DFT results

Compound & System & Functional & Remark & Result \\
\hline
OH-terminated amorphous Al₂O₃ (7.2 OH nm⁻²) & reaction [C2H5O]* + MoO2Cl2 → Cl* + [C2H5O]MoO2Cl at a full inhibitor layer of ethanol (bound by EtOH + OH* → C2H5O* + H2O; 5.4 per nm²), 1.11 nm² cell & rev-vdW-DF2//r²SCAN+rVV10 & not checked against measurements; one patch of a glass that a learned potential made; the separated products may be too high; the slab has a lower form & reaction energy between isolated reactants and isolated products -0.07 eV \\
clean (001) surface of silicon with 2×1 periodicity & reaction Si3H8(g) → Si3H7* + H* (dissociative adsorption) at neighbouring atoms of two dimers in one row (bare Si and bare Si), 2.36 nm² cell & HSE06-D3(BJ)//r²SCAN+rVV10 & not checked against measurements; other bonds change too & E(product) − E(separated reactants) -3.91 eV \\
SiOCH, modeled as methylated amorphous SiO₂ with 2.8 Si-CH₃ and 1.4 OH per nm² & reaction RuCpEt(CO)2 → Ru(C5H5)Et(CO)* + CO (RuCpEt(CO)2 = dicarbonyl(cyclopentadienyl)(ethyl)ruthenium) at a full inhibitor layer of (dimethylamino)trimethylsilane (bound by SiMe3(NMe2) + H* → SiC3H9* + C2H7N; 0.7 per nm²), 1.45 nm² cell & r²SCAN+rVV10 & not checked against measurements; one patch of a glass that a learned potential made; the separated products may be too high; the slab may have a lower form & reaction energy between isolated reactants and isolated products 1.74 eV \\
reaction Al(C2H5)3Cl* + ScCp2* → Sc(C2H5)Cp2* + Al(C2H5)2Cl* on Al/Sc-terminated Al3Sc(111) & - & r²SCAN+rVV10//rev-vdW-DF2 & this method puts whole depositions too far uphill & reaction energy for separately adsorbed reactants and products -0.30 eV \\
conversion of surface-bound RhCl(CO)₂ and BH₂ into surface-bound Rh(CO)₂ and BH₂Cl on Rh(111) & - & RPBE//rev-vdW-DF2 & this method puts whole depositions too far uphill & reaction energy for separately adsorbed reactants and products 0.17 eV \\
Langmuir–Hinshelwood step SiF* + H* → HF* + Si* on Si-terminated TaSi₂(101̄2) & - & rev-vdW-DF2 & not checked against measurements & reaction energy for separately adsorbed reactants and products 1.57 eV \\
hydrogen transfer from adsorbed CH₂OH to the Si-terminated (101̄1) surface of hexagonal MoSi₂ to form adsorbed HCHO & - & rev-vdW-DF2 & not checked against measurements; the surface itself rearranges & reaction energy for separately adsorbed reactants and products -0.80 eV \\
a-Si₂N₂O & reaction Si-O + HF → Si-F + H-O of one molecule with one Si-O bond, mean over 3 typical bonds & rev-vdW-DF2 on r²SCAN+rVV10 geometries & the same calculation in r2SCAN+rVV10 missed its lab check on reaction energies; a learned potential made the glass; at some sites the attacked bond doesn't fully break & Δ_rE relative to the infinitely separated molecule and glass, negative if exoergic 1.06 eV \\
surface reaction [Cu(P(CH₃)₃)(acac)]_ad → [Cu(acac)]_ad + [P(CH₃)₃]_ad on the (111) facet of Cu & acac: acetylacetonate & optB88-vdW//rev-vdW-DF2 & this method puts whole depositions too far uphill & reaction energy for separately adsorbed reactants and products 0.00 eV \\
clean Ru(0001) & reaction [C6H5N]H* + Ru(EtCp)(NC4H4) → [C6H5N]Ru(NC4H4)* + EtCpH (Ru(EtCp)(NC4H4) = (ethylcyclopentadienyl)(pyrrolyl)ruthenium) at a full inhibitor layer of aniline (bound by aniline → C6H6N* + ½ H2; 1.9 per nm²), 1.57 nm² cell & optB88-vdW//r²SCAN+rVV10 & not checked against measurements; other bonds change too & energy of the adsorbed products relative to the separated reactants -0.41 eV; reaction energy between isolated reactants and isolated products -0.14 eV \\
dissociation step *Mo(PF₂)(PF₃) → *Mo(PF₂) + *PF₃ on the (110) facet of Mo & - & r²SCAN+rVV10//rev-vdW-DF2 & this method puts whole depositions too far uphill & reaction energy for separately adsorbed reactants and products 0.51 eV \\
clean (100)-oriented TiN surface & reaction iPrOH → C3H7O* + H* (by C-H scission, on the surface's metal atoms; iPrOH = isopropanol), 1.16 nm² cell & optB88-vdW//r²SCAN+rVV10 & not checked against measurements & reaction energy before product desorption, relative to the separated reactants, with the surface annealed -0.21 eV \\
reaction chain-C6* → 2 CCC* on Al/Rh-terminated RhAl(110) & chain-C6: a chain of bare carbon atoms & rev-vdW-DF2 & not checked against measurements & reaction energy for separately adsorbed reactants and products 1.55 eV \\
a-Si₃N₄ with 4.3 NH₂/nm² and 4.3 NH/nm² & reaction N-H* + HfCl4 → N-HfCl3* + HCl at a full inhibitor layer of hexafluoroacetylacetone (enol) (bound by Hhfac + NH2* → C5HO2F6* + NH3; 1.7 per nm²), less one molecule per cell,, 1.16 nm² cell & optB88-vdW//r²SCAN+rVV10 & not checked against measurements; its edge-sharing tetrahedra may be unusually reactive; one patch of a glass that a learned potential made; the slab has a lower form & reaction energy between isolated reactants and isolated products -0.19 eV \\
bare amorphous HfO₂ surface & etch step *HfBr2 + HBr(g) → *HfBr2-Br + H (on 1 O) (HBr splitting its H-Br bond; once the site has reacted with 2 HBr), 1.19 nm² cell & rev-vdW-DF2//r²SCAN+rVV10 & not checked against measurements; one patch of a glass that a learned potential made; other bonds change too; the product isn't quite the equation's & energy of the product relative to the separated reactants -1.52 eV \\
reaction Al(N(CH3)2)(Cp)* → Al(N(CH3)2)* + (Cp)* on Al-terminated Al3Ta(110) & - & rev-vdW-DF2 & this method puts whole depositions too far uphill & reaction energy for separately adsorbed reactants and products 0.64 eV \\